Computed values

[r2SCAN meta-GGA] monoclinic Al3Au8Sr3 (space group C2/m): density of electronic states at ε_F = 0.38 per eV per atom
[r2SCAN meta-GGA] Mg2ZnRuO6 (space group R3): density of electronic states at ε_F = 0.30 per eV per atom
[r2SCAN meta-GGA] orthorhombic InRh6Sc5 (space group Immm): density of electronic states at ε_F = 0.22 per eV per atom
[r2SCAN meta-GGA] tetragonal PtFeHf2 (space group P4/mmm): density of electronic states at ε_F = 0.58 per eV per atom
[r2SCAN meta-GGA] TiFe14Ga (space group Cmmm): density of electronic states at ε_F = 0.55 per eV per atom
[r2SCAN meta-GGA] MoMnCo2 (space group P4/mmm): density of electronic states at ε_F = 0.69 per eV per atom
[r2SCAN meta-GGA] Mg2HfTiRh4 (space group P4/mmm): density of electronic states at ε_F = 0.18 per eV per atom
[r2SCAN meta-GGA] Y3Rh5Si2 (space group P4/mbm): density of electronic states at ε_F = 0.27 per eV per atom
[r2SCAN meta-GGA] orthorhombic Au4Mn (space group Immm): density of electronic states at ε_F = 0.26 per eV per atom
[r2SCAN meta-GGA] cubic IrFe4Zr (space group F-43m): density of electronic states at ε_F = 0.77 per eV per atom
[r2SCAN meta-GGA] orthorhombic SnInAgY (space group Pmmm): density of electronic states at ε_F = 0.31 per eV per atom
[r2SCAN meta-GGA] Ca3Ni2Ga3 (space group Cmcm): density of electronic states at ε_F = 0.47 per eV per atom
[r2SCAN+rVV10] Ag2GaGeSe4 (space group I-4): density of electronic states at ε_F = 0.51 per eV per atom
[r2SCAN meta-GGA] cubic CrW2V (space group Fm-3m): density of electronic states at ε_F = 0.48 per eV per atom
[r2SCAN meta-GGA] orthorhombic PtTmGe2 (space group Immm): density of electronic states at ε_F = 0.26 per eV per atom
[r2SCAN meta-GGA] tetragonal CdLa2Si2 (space group P4/mbm): density of electronic states at ε_F = 0.42 per eV per atom